Calculated properties

PBE run on Pb₂CGe (P4̄m2, #115) finished: N(E) within ~0.2 eV of EF = 0.366 states/eV per atom
r2SCAN+rVV10 run on WTiSSe₃ (P3m1, #156) finished: N(E) within ~0.2 eV of EF = 0.139 states/eV per atom